## MnAuSn in F-43m, double counting: fixed, kelvin: 600
r2SCAN+DMFT at 600 K with a fixed double counting, paramagnetic results
calculated paramagnetic-phase band gap from dynamical mean-field theory: 0.0 eV
largest long-time local moment (z component, paramagnetic DMFT): 3.97 Bohr magnetons
largest DMFT instantaneous on-site magnetic moment (z component): 4.05 Bohr magnetons

## CaGa$_2$P$_2$ (calcium gallium phosphide) in P6$_3$/mmc
r²SCAN results
high-frequency dielectric constant ε$_∞$ (r2SCAN): 10.39

## HfTaB$_3$ (hafnium tantalum boride) in Cmcm, (151) face
r²SCAN results
work function φ: 4.0 eV

## Sb$_2$SnTe$_3$ in P-3m1
HSE06 results
calculated energy band gap: 0.0 eV

## ScNb2B6 in P6/mmm
r2SCAN+rVV10 results
shear modulus μ: 232 GPa
elastic modulus (E): 537 GPa

## TiTe$_4$ (titanium telluride) in P4/mcc
r2SCAN+rVV10 results
volume per atom: 29 Å^3/atom

## InAl$_2$Sb$_3$ (indium aluminum antimonide) in Cc, (010) face
RPBE results
RPBE-calculated hydrogen adsorption energy ΔE_H*: 0.55 eV

## CuHgInTe$_3$ (copper mercury indium telluride) in I-42d
HSE06 results
calculated energy band gap: 0.6 eV

## RbRe$_3$As$_2$ (rubidium rhenium arsenide) in C2/m
r²SCAN results
bulk modulus B$_0$: 67 GPa

## UReB$_4$ (uranium rhenium boride) in Pbam, (041) face
r2SCAN+rVV10 results
work function φ: 4.0 eV

## Ca3TiV12O32 in C2/m
HSE06 results
enthalpy of formation: -2.7 eV atom⁻¹

## Ag$_8$BGa$_7$O$_{16}$ in C2/m
r2SCANh results
calculated E$_g$^SOC: 1.80 eV
mass per unit volume: 7.34 g/cm³
energy above the convex hull of competing phases: 132 meV/atom

## Ba$_{24}$Sr$_7$MnO$_{32}$ (barium strontium manganese oxide) in R3m
r²SCAN results
enthalpy of formation: -2.7 eV atom⁻¹

## Mo2Ge2C in P63/mmc
r²SCAN results
volume per atom: 15 Å^3/atom

## AgGaTe2 in I-42d
r²SCAN results
high-frequency dielectric constant ε$_∞$ (r2SCAN): 9.95
experiment: electronic permittivity 11.86 (chalcopyrite, in the basal plane)

## Cu$_5$S$_4$ (copper sulfide) in I-42m
r2SCAN+rVV10 results
particle elongation (Gibbs–Wulff construction): 1
equilibrium morphology flatness: 1.037
largest {hkl} Wulff area fraction: 45 %
weighted surface energy γ̄ (Wulff shape): 0.70 J m-2
formation energy E$_f$ of 5 nm NPs: -0.181 eV atom⁻¹
sphericity of the equilibrium crystal shape: 0.95

## AsGaSe$_3$ in Cmc2$_1$
rev-vdW-DF2 results
volume per atom: 25 Å^3/atom

## Ba3Lu2O6 in Cmce, (151) surface
r²SCAN results
specific surface energy: 0.8 J m-2

## Mg2Pt5Ge in Pbam, (201) surface
RPBE results
RPBE molecular adsorption energy of H$_2$O: -0.53 eV

## As$_3$Ge$_2$Sn in P-3m1, (01-12) face
optB86b-vdW results
specific surface energy: 0.5 J m-2

## Zr3Al in Pm-3m, interstitial O
r²SCAN results
binding energy of a single interstitial O atom: 4.99 eV
partial atomic volume of a single added O atom: 6.3 Å³

## Na3SnSb3 in P21/c, (010) surface
r²SCAN results
adsorption energy of the undissociated H$_2$O molecule with the r²SCAN meta-GGA: -0.85 eV

## ScInTe$_3$ (scandium indium telluride) in Cmc2$_1$, (010) face
r2SCAN+rVV10 results
E$_{vac}$ − E$_{CBM}$ (semilocal DFT): 4.54 eV
E$_{vac}$ − E$_{VBM}$ (semilocal DFT): 5.15 eV

## wurtz-stannite Ag$_2$CdGeS$_4$, (010) face
r2SCAN+rVV10 results
E$_{vac}$ − E$_{CBM}$ (semilocal DFT): 4.63 eV
E$_{vac}$ − E$_{VBM}$ (semilocal DFT): 5.70 eV

## MgScAlO$_4$ (magnesium scandium aluminum oxide) in P2$_1$/m, (001) face
r2SCAN+rVV10 results
specific surface energy: 0.8 J m-2

## As$_4$Br$_6$Hg$_7$ in Pa-3, spin-restricted
r2SCAN+rVV10 results
volume per atom: 28 Å^3/atom

## LaZnSbO in P4/nmm, (102) surface
r²SCAN results
specific surface energy: 0.5 J m-2

## Pd$_4$Si (palladium silicide) in Cmmm
r²SCAN results
remark: −1.06 eV and −0.79 eV on other faces
r2SCAN adsorption energy of H relative to that of O: -1.72 eV

## GeSe$_4$Y$_2$ in Fd-3m
r2SCAN+rVV10 results
volume per atom: 29 Å^3/atom

## monoclinic Cu$_2$GeS$_3$, Be$_\text{i}$ defect
the study of a defect (r2SCAN, against HSE06's band edges) results
ΔE$_f$ of the defect at midgap under optimal growth conditions for its formation: 2.97 eV
formation energy of the interstitial with the Fermi level at midgap, referenced to the pure element: 1.13 eV

## orthorhombic LaInO3 in Pnma, (100) surface
r2SCAN+rVV10 results
remark: about 0.4 eV less on a face of like energy
E$_{vac}$ − E$_{CBM}$ (semilocal DFT): 2.64 eV
E$_{vac}$ − E$_{VBM}$ (semilocal DFT): 6.17 eV

## MgHgS$_2$ (magnesium mercury sulfide) in P-4m2
r2SCANh results
magnetic moment: 0.0 μB per atom